First-principles data

Q: What does MACE-MPA-0 (machine-learned potential) give for monoclinic Pd-Cd-Cu compound PdCdCu3 [#15]?
A: The lowest optical phonon frequency at Γ (imaginary shown as negative) is 32.90 cm⁻¹.

Task: estimate the rVV10 result for monoclinic C5H4Br2OS2 [#15] (remark: doubtful: the result may have an error that comes from the set-up or the analysis).
Answer: m_e* 1.46 m_0

Q: What does evGW@r²SCAN give for monoclinic C4H4O2 [#4] (under biaxial strain of +3% in the (001) plane, other dimensions fixed)?
A: The theoretical lowest direct band-gap energy E_dir is 8.221 eV.

Q: What does BEEF-vdW give for Sr2Ca2Sb2Te [I4/mmm]?
A: The heat of formation is -0.95 eV atom⁻¹.